DFT results

PrPtF₇ (#14)
functional: r²SCAN shifted to the HSE06 gap
refractive index along the b axis at 589 nm: 1.62
n (λ = 589 nm, E nearly ⊥ ab): 1.62
n(589 nm) at 3° from the a axis: 1.63

Li₂PbNpCl₈ (#2)
functional: r²SCAN+rVV10 shifted to the HSE06 gap
principal refractive index at 589 nm (35° from b): 1.80
refractive index at 589 nm at 44° to the c axis: 1.88
refractive index at 589 nm at 47° to the c axis: 1.89

SrTaON₂ (#12)
functional: r²SCAN shifted to the HSE06 gap
refractive index at 589 nm at 29° to the c axis: 2.14
refractive index along the b axis at 589 nm: 2.38
n(589 nm) at 11° from the a axis: 3.01

Sn₂Cl₃F (#12)
functional: r²SCAN+rVV10 shifted to the HSE06 gap
refractive index at 589 nm at 13° to the c axis: 2.13
n(589 nm) at 38° from the a axis: 2.15
refractive index along the b axis at 589 nm: 2.18

Sr₂IF₃ (#12)
functional: r²SCAN shifted to the HSE06 gap+SOC
refractive index at 589 nm at 13° to the c axis: 1.72
n(589 nm) at 35° from the a axis: 1.75
refractive index along the b axis at 589 nm: 1.78

BaCuScTe₂S (#63)
functional: r²SCAN+rVV10 shifted to the HSE06 gap
refractive index for 589 nm light polarised parallel to the a-axis: 3.43
refractive index along the b axis at 589 nm: 3.27
RI at 589 nm (along c): 3.34

β-AgIO₃
functional: r²SCAN+rVV10 shifted to the HSE06 gap
refractive index for 589 nm light polarised parallel to the a-axis: 2.14
refractive index along the b axis at 589 nm: 2.24
RI at 589 nm (along c): 2.18

La2ZnMnO6 (R-3)
functional: r²SCAN+U shifted to the HSE06 gap
no(589 nm): 2.42
RI at 589 nm (along c): 2.36

WOF₄ (#79)
functional: r²SCAN+rVV10 shifted to the HSE06 gap
no(589 nm): 1.71
RI at 589 nm (along c): 1.86

Ca₂PdF₆ (#64)
functional: r²SCAN shifted to the HSE06 gap
refractive index for 589 nm light polarised parallel to the a-axis: 1.62
refractive index along the b axis at 589 nm: 1.56
RI at 589 nm (along c): 1.56

Li2GdHoF8 (I-4)
functional: r²SCAN shifted to the HSE06 gap
no(589 nm): 1.46
RI at 589 nm (along c): 1.47

RbUWO₆ (#74)
functional: r²SCAN+U shifted to the HSE06 gap
refractive index for 589 nm light polarised parallel to the a-axis: 2.10
refractive index along the b axis at 589 nm: 2.13
RI at 589 nm (along c): 2.12

Ca₄FeGa₃O₁₀ (#14)
functional: r²SCAN+U shifted to the HSE06 gap
n (λ = 589 nm, E nearly ⊥ ab): 1.92
refractive index along the b axis at 589 nm: 1.94
n(589 nm) at 7° from the a axis: 1.95

NaCuF₂ (#166)
functional: r²SCAN shifted to the HSE06 gap
no(589 nm): 1.73
RI at 589 nm (along c): 1.50

SrTeO₄ (#88)
functional: r²SCAN shifted to the HSE06 gap
no(589 nm): 1.87
RI at 589 nm (along c): 1.84

C9H16N2O7S (P21)
functional: r²SCAN+rVV10 shifted to the HSE06 gap
n (λ = 589 nm, E nearly ⊥ ab): 1.57
refractive index along the b axis at 589 nm: 1.64
n(589 nm) at 4° from the a axis: 1.65

Lu₃U₂O₁₀ (#12)
functional: r²SCAN+U shifted to the HSE06 gap
refractive index at 589 nm at 56° to the c axis: 1.93
refractive index along the b axis at 589 nm: 2.15
n(589 nm) at 13° from the a axis: 2.45

SrGeO₂S (#63)
functional: r²SCAN shifted to the HSE06 gap
refractive index for 589 nm light polarised parallel to the a-axis: 1.94
refractive index along the b axis at 589 nm: 1.98
RI at 589 nm (along c): 1.95

SrGeN2 (P21/c)
functional: r²SCAN shifted to the HSE06 gap
n(589 nm) at 5° from the a axis: 2.20
n (λ = 589 nm, E nearly ⊥ ab): 2.23
refractive index along the b axis at 589 nm: 2.26

BaCo(SeO₄)₂ (#148)
functional: r²SCAN+U shifted to the HSE06 gap
no(589 nm): 1.87
RI at 589 nm (along c): 1.81

Ca2ZrWO6 (P21/c)
functional: r²SCAN+U shifted to the HSE06 gap
refractive index at 589 nm at 25° to the c axis: 2.14
n(589 nm) at 10° from the a axis: 2.21
refractive index along the b axis at 589 nm: 2.30

LaAlS₃ (#33)
functional: r²SCAN shifted to the HSE06 gap
refractive index for 589 nm light polarised parallel to the a-axis: 2.49
refractive index along the b axis at 589 nm: 2.44
RI at 589 nm (along c): 2.45

RbCaPS₄ (#11)
functional: r²SCAN+rVV10 shifted to the HSE06 gap
refractive index at 589 nm at 37° to the c axis: 2.09
refractive index along the b axis at 589 nm: 2.12
n(589 nm) at 19° from the a axis: 2.15

FrIrF₆ (#12)
functional: r²SCAN shifted to the HSE06 gap
n(589 nm) at 34° from the a axis: 1.15
refractive index at 589 nm at 44° to the c axis: 1.49
principal refractive index at 589 nm (33° from b): 1.53

Ca₃CoO₆ (#5)
functional: r²SCAN+U shifted to the HSE06 gap
n (λ = 589 nm, E nearly ⊥ ab): 2.75
refractive index along the b axis at 589 nm: 4.00
n(589 nm) at 3° from the a axis: 4.28

Tb₃In₅S₁₂ (#11)
functional: r²SCAN shifted to the HSE06 gap
refractive index at 589 nm at 30° to the c axis: 2.79
refractive index along the b axis at 589 nm: 2.81
n(589 nm) at 24° from the a axis: 2.89

Li₂AgF₆ (#136)
functional: r²SCAN shifted to the HSE06 gap
no(589 nm): 2.63
RI at 589 nm (along c): 2.11

Rb2BaIrO5 (Immm)
functional: r²SCAN shifted to the HSE06 gap
refractive index for 589 nm light polarised parallel to the a-axis: 3.30
refractive index along the b axis at 589 nm: 2.70
RI at 589 nm (along c): 2.37

C₃H₂K₂O₅ (#14)
functional: r²SCAN+rVV10 shifted to the HSE06 gap
refractive index for 589 nm light polarised parallel to the a-axis: 1.53
refractive index along the b axis at 589 nm: 1.56
refractive index n for 589 nm light polarised normal to (001): 1.59

Cs2LiH3 (Cmcm)
functional: r²SCAN shifted to the HSE06 gap
refractive index for 589 nm light polarised parallel to the a-axis: 1.76
refractive index along the b axis at 589 nm: 1.74
RI at 589 nm (along c): 1.75

Na₃PbF₇ (#8)
functional: r²SCAN shifted to the HSE06 gap
refractive index for 589 nm light polarised parallel to the a-axis: 1.46
refractive index along the b axis at 589 nm: 1.48
refractive index n for 589 nm light polarised normal to (001): 1.48

Na₅HfAs₃ (#14)
functional: r²SCAN shifted to the HSE06 gap
refractive index at 589 nm at 21° to the c axis: 2.99
n(589 nm) at 52° from the a axis: 3.10
refractive index along the b axis at 589 nm: 3.65